Calculations on I incorporated on the S sublattice (IS) in tetragonal germanium disulfide (I4̄2d) (1 in 20) with DFT (PBEsol) yield a net spin moment of the cell of 1 μB and a largest spin moment on one atom of 0.125 μB.

Calculations on a neutral F interstitial in RbHgBiBr6 (P312) (27-atom cell) with DFT (PBEsol) yield a net spin moment of the cell of 1 μB and a largest spin moment on one atom of 0.280 μB.

With DFT-LDA, we obtain for Se incorporated on the Br sublattice (SeBr) (4-fold site) in monoclinic Li₃Cs₂Br₅ (C2/m) (1 in 15) a net spin moment of the cell of 1 μB and a largest spin moment on one atom of 0.420 μB.

With HSE06 hybrid DFT, we obtain for a neutral Ga vacancy in TiGaF6 (R-3) (32-atom cell) a net spin moment of the cell of 1 μB and a largest spin moment on one atom of 0.908 μB.

Calculations on C substituting for N (next to 3 Al and 3 In) in Sc2InAlN4 (R3m) (1 in 16) with r2SCAN+rVV10 (remark: doubtful: the moment doesn't fit the electron count, so bands are partly filled on this k-mesh) yield a net spin moment of the cell of 0.792 μB and a largest spin moment on one atom of 0.311 μB.

Calculations on Sb incorporated on the Pb sublattice (SbPb) in orthorhombic Hf₂PbBaO₆ (Amm2) (1 in 4) with r2SCAN meta-GGA yield a net spin moment of the cell of 1 μB and a largest spin moment on one atom of 0.171 μB.

With r2SCAN+D4, we obtain for a neutral Na vacancy in CsNa2Bi (R-3m) (32-atom cell) (remark: doubtful: the moment doesn't fit the electron count, so bands are partly filled on this k-mesh) a net spin moment of the cell of 0.778 μB and a largest spin moment on one atom of 0.160 μB.

Calculations on a neutral La-site vacancy (VLa) in monoclinic ZnNiLa₂O₆ (C2/m) (40-atom cell) with r2SCAN meta-GGA (remark: doubtful) yield a net spin moment of the cell of 3 μB.

With HSE06+D3(BJ), we obtain for As incorporated on the S sublattice (AsS) in monoclinic GaInSSe (C2/m) (1 in 6) (remark: doubtful) a net spin moment of the cell of 0.500 μB and a largest spin moment on one atom of 0.157 μB.

With r2SCAN+rVV10, we obtain for Pd incorporated on the Li sublattice (PdLi) in ilmenite lithium niobate (1 in 8) a net spin moment of the cell of 1 μB and a largest spin moment on one atom of 0.809 μB.

Calculations on F substituting for O (next to 1 Mo and 2 Ni) in wolframite-type NiMoO4 (P2/c) (1 in 16) with SOGGA11 (remark: not the ground state) yield a net spin moment of the cell of 7 μB and a largest spin moment on one atom of 1.444 μB.

Calculations on neutral interstitial Ti (Tiᵢ) in monoclinic titanium dibromide (C2/m) (36-atom cell) with DFT-LDA (remark: doubtful: the moment doesn't fit the electron count, so bands are partly filled on this k-mesh) yield a net spin moment of the cell of 2.334 μB and a largest spin moment on one atom of 1.707 μB.

Calculations on Sb incorporated on the Zn sublattice (SbZn) (site 2 of 5) in 15R-zinc sulfide (5% Sb) with r2SCAN0 yield a net spin moment of the cell of 1 μB and a largest spin moment on one atom of 0.328 μB.

Calculations on P incorporated on the O sublattice (P(O)) in cubic aluminum vanadate (F4̄3m) (1 in 16) with DFT (PBEsol) yield a net spin moment of the cell of 1 μB and a largest spin moment on one atom of 0.431 μB.

Calculations on Fe incorporated on the Cu sublattice (FeCu) in 3R-CuLaO₂ (1 in 8) with HSE06 hybrid DFT yield a net spin moment of the cell of 3 μB and a largest spin moment on one atom of 3.033 μB.

With AK13, we obtain for a neutral O-site vacancy (VO) (6-fold site) in monoclinic CrScNa₂O₄ (P2/m) (32-atom cell) a net spin moment of the cell of 12 μB and a largest spin moment on one atom of 3.496 μB.

Calculations on Au incorporated on the Co sublattice (AuCo) in cubic CuNiCoSi (F4̄3m) (1 in 8) with r2SCAN meta-GGA (remark: doubtful) yield a net spin moment of the cell of 9.422 μB.

Calculations on a neutral Cr vacancy in CrAsSe (P213) (24-atom cell) with DFT (PBEsol) yield a net spin moment of the cell of 18 μB and a largest spin moment on one atom of 2.876 μB.

Calculations on the neutral H interstitial (Hᵢ) in trigonal CdTlSbBr₆ (P312) (27-atom cell) with BLYP yield a net spin moment of the cell of 1 μB and a largest spin moment on one atom of 0.698 μB.

With LDA+U, we obtain for N incorporated on the O sublattice (N(O)) (site 3 of 3) in monoclinic V₂BeO₆ (C2) (8.33% N) a net spin moment of the cell of 1 μB and a largest spin moment on one atom of 0.481 μB.

With PBEsol+SOC, we obtain for Mn incorporated on the Zn sublattice (MnZn) in tetragonal ZnMgO₂ (I4̄2d) (under +0.75% of biaxial strain in the (001) plane, 1 in 8) a net spin moment of the cell of 5 μB, a largest spin moment on one atom of 4.270 μB and a largest orbital moment on one atom, in size of 0.001 μB.

Calculations on Cd incorporated on the Na sublattice (CdNa) in tetragonal MnTl₂NaCl₆ (I4/m) (1 in 5) with r2SCAN+rVV10 yield a net spin moment of the cell of 21 μB and a largest spin moment on one atom of 3.951 μB.

With DFT (PBEsol), we obtain for Rh incorporated on the Sn sublattice (RhSn) in ilmenite cadmium metastannate (1 in 8) a net spin moment of the cell of 1 μB and a largest spin moment on one atom of 0.511 μB.

Calculations on Cl incorporated on the O sublattice (ClO) (site 1 of 4) in monoclinic Rb₂Se₂O₇ (C2/c) (1 in 28) with r2SCAN meta-GGA yield a net spin moment of the cell of 1 μB and a largest spin moment on one atom of 0.232 μB.

Calculations on a neutral O-site vacancy (VO) (site 1 of 3) in triclinic Cr₃KO₈ (P1̄) (36-atom cell) with PBEsol+U yield a net spin moment of the cell of 11 μB and a largest spin moment on one atom of 2.797 μB.

With r2SCAN+D3(BJ), we obtain for Ti incorporated on the Sc sublattice (TiSc) (8-fold site) in rhombohedral Ga₂ZnAgSc₄ (R3̄m) (1 in 16) (remark: doubtful) a net spin moment of the cell of 2.428 μB.

With DFT-LDA, we obtain for a neutral Ca-on-Ba antisite defect (CaBa) in orthorhombic MnCaBaTe₃ (Cmcm) (36-atom cell) (remark: not the ground state) a net spin moment of the cell of 30 μB and a largest spin moment on one atom of 4.331 μB.

Calculations on Ir substituting for Zn in ZnAl2O4 spinel (Fd-3m) (1 in 8) with r2SCAN+D3(BJ)-ATM yield a net spin moment of the cell of 3 μB and a largest spin moment on one atom of 1.756 μB.

Calculations on Cd incorporated on the In sublattice (CdIn) in rhombohedral NiInF₆ (R3̄) (1 in 4) with r2SCAN+rVV10 (remark: doubtful: the moment doesn't fit the electron count, so bands are partly filled on this k-mesh) yield a net spin moment of the cell of 4.518 μB and a largest spin moment on one atom of 2.142 μB.

Calculations on a neutral Hf vacancy (next to 6 Se) in Hf2Sn2S3Se5 (P3m1) (36-atom cell) with MVS (remark: doubtful: the moment doesn't fit the electron count, so bands are partly filled on this k-mesh) yield a net spin moment of the cell of 3.75 μB and a largest spin moment on one atom of 0.402 μB.

With vdW-DF-cx, we obtain for neutral interstitial Al (Alᵢ) in tetragonal AlGa₆YN₈ (P4̄2m) (32-atom cell) a net spin moment of the cell of 0.946 μB and a largest spin moment on one atom of 0.290 μB.

With HSE06 hybrid DFT, we obtain for a neutral N vacancy in Al4CN2O (I-42m) (40-atom cell) (remark: doubtful) a net spin moment of the cell of 0.250 μB and a largest spin moment on one atom of 0.009 μB.